Simulation summary

Formula; Symmetry; Functional; Formation energy [eV/atom]
Sr3MoO6; P1; r²SCAN; -2.87